{"compound": "Nb3MoO8", "space_group": "Cmmm", "method": "r2SCAN", "density [g/cm³]": 5.921, "mean distance to the nearest neighbour [Å]": 2.010, "lattice constant a [Å]": 6.888, "lattice constant b [Å]": 6.924, "lattice constant c [Å]": 5.911, "mean distance from the Mo site to its 6 nearest neighbours [Å]": 2.082}
{"compound": "MgSb2O6", "space_group": "P-421m, No. 113", "method": "r2SCAN", "density [g/cm³]": 5.831, "mean distance to the nearest neighbour [Å]": 1.934, "lattice constant a [Å]": 4.688, "lattice constant c [Å]": 9.427, "experiment": "MgSb2O6 (byströmite, P42/mnm): density = 5.99 g/cm³ (calculated from X-ray cell)"}
{"compound": "ordered Zr0.25Ti0.75S2", "space_group": "Cmmm, No. 65", "method": "PBE", "density [g/cm³]": 3.280, "mean distance to the nearest neighbour [Å]": 2.392, "lattice constant a [Å]": 8.432, "lattice constant b [Å]": 8.434, "lattice constant c [Å]": 6.994, "mean distance from the S site to its 3 nearest neighbours [Å]": 2.461}
{"compound": "PbSi2C2Sn", "space_group": "P3m1", "method": "PBEsol", "density [g/cm³]": 6.503, "mean distance to the nearest neighbour [Å]": 2.096, "lattice constant a [Å]": 3.248, "lattice constant c [Å]": 11.35, "mean distance from the Pb site to its 3 nearest neighbours [Å]": 3.178}
{"compound": "ordered GaP0.75Sb0.25", "space_group": "Amm2, No. 38", "method": "PBE", "density [g/cm³]": 4.451, "mean distance to the nearest neighbour [Å]": 2.421, "lattice constant a [Å]": 4.016, "lattice constant b [Å]": 8.052, "lattice constant c [Å]": 11.39, "mean distance from the Ga site to its 4 nearest neighbours [Å]": 2.466}
{"compound": "Li2MgPb", "space_group": "Fm-3m, No. 225", "method": "PBEsol", "density [g/cm³]": 5.334, "mean distance to the nearest neighbour [Å]": 2.916, "lattice constant a [Å]": 6.735, "mean distance from the Mg site to its 8 nearest neighbours [Å]": 2.916, "experiment": "a = 6.781 Å (Cu2MnAl type)"}
{"compound": "Mn2HgS3", "space_group": "Imm2, No. 44", "system": "opposite spins on successive (001) layers", "method": "PBE", "density [g/cm³]": 4.928, "mean distance to the nearest neighbour [Å]": 2.404}
{"compound": "zinc-blende AlP", "space_group": "F-43m, No. 216", "system": "-3% strain applied along the [110] axis", "method": "PBEsol", "density [g/cm³]": 2.389, "mean distance to the nearest neighbour [Å]": 2.349, "shortest distance from Al to its first shell of neighbours [Å]": 2.349, "longest distance from Al to its first shell of neighbours [Å]": 2.365, "mean transverse strain [%]": 0.771, "experiment": "unstrained AlP (cubic, F-43m): density = 2.4 g/cm³ (300 K)"}
{"compound": "Th2SbO2I", "space_group": "P4mm, No. 99", "method": "PBEsol", "density [g/cm³]": 9.622, "mean distance to the nearest neighbour [Å]": 2.674, "lattice constant a [Å]": 4.130, "lattice constant c [Å]": 7.536, "mean distance from the Sb site to its 13 nearest neighbours [Å]": 3.444}
{"compound": "CaCuOTe", "space_group": "Pmmm, No. 47", "method": "PBEsol", "density [g/cm³]": 4.632, "mean distance to the nearest neighbour [Å]": 2.354, "lattice constant a [Å]": 3.898, "lattice constant b [Å]": 4.424, "lattice constant c [Å]": 5.139, "mean distance from the Te site to its 2 nearest neighbours [Å]": 2.570}
{"compound": "HfSi7C4Ge4", "space_group": "P3m1, No. 156", "method": "rev-vdW-DF2", "density [g/cm³]": 4.891, "mean distance to the nearest neighbour [Å]": 2.139, "lattice constant a [Å]": 3.048, "lattice constant c [Å]": 30.11, "mean distance from the Hf site to its 10 nearest neighbours [Å]": 2.952}
{"compound": "BCT-ZnO", "method": "PBE", "density [g/cm³]": 5.202, "mean distance to the nearest neighbour [Å]": 1.971, "lattice constant a [Å]": 5.623, "lattice constant c [Å]": 3.287, "shortest distance from Zn to another atom [Å]": 1.971, "experiment": "ZnO (hexagonal, P63mc): density = 5606 kg/m³ (293 K)"}
{"compound": "AlGa3As2Sb2", "space_group": "P1, No. 1", "system": "P1 configuration, 42% heteroatomic pairs", "method": "PBE", "density [g/cm³]": 4.874, "mean distance to the nearest neighbour [Å]": 2.542, "lattice constant a [Å]": 7.317, "lattice constant b [Å]": 7.342, "lattice constant c [Å]": 8.471}
{"compound": "InP", "space_group": "P63/mmc", "method": "PBE", "density [g/cm³]": 5.614, "mean distance to the nearest neighbour [Å]": 2.784, "lattice constant a [Å]": 3.882, "lattice constant c [Å]": 6.608, "shortest distance from In to another atom [Å]": 2.784, "experiment": "InP (cubic -43m, F-43m): density = 4787 kg/m³"}
{"compound": "ordered In0.5Ga0.5P", "space_group": "Fdd2, No. 43", "method": "PBEsol", "density [g/cm³]": 4.535, "mean distance to the nearest neighbour [Å]": 2.406}
{"compound": "Hg2AsCl", "space_group": "R3m, No. 160", "method": "PBE+D3(BJ)", "density [g/cm³]": 6.989, "mean distance to the nearest neighbour [Å]": 2.637, "lattice constant a [Å]": 4.482, "lattice constant c [Å]": 20.96, "mean distance from the Cl site to its 4 nearest neighbours [Å]": 2.916}